Formula, Case, Theory, Remark, Result
elementary step CH2CHCHCH* + * → CHCHCHCH* + H* on C54-TiSi2(111) with Si termination, -, rev-vdW-DF2, this method missed its lab check; the surface itself rearranges, activation energy from the adsorbed reactant 0.99 eV
amorphous InGaZnO_x (In/Ga/Zn molar ratio 4/2/3), "Ga atom (bonded to 4 O; 3.93 Å from the defect) at an O vacancy holding one H (charge -1; as H on metal; the missing O was bonded to 3 In and 1 Zn; nearest metals In at 2.2 Å, In at 2.2 Å, Zn at 2.3 Å, In at 2.3 Å and Ga at 3.2 Å)", DFT (r2SCAN), "not checked against measurements; a learned potential made the glass; it may ionize in a larger cell; metals trap two of the electrons, and in HSE06 such forms are almost never as stable as charge +1; without the cell's charged background, about 0.2 eV higher per unit of positive charge; with the core hole its sign may differ", initial-state Ga 1s core-level binding energy shift relative to the Ga average in the defect-free film 0.28 eV; initial-state gallium 1s core-electron binding energy minus that of the same atom without the defect 0.02 eV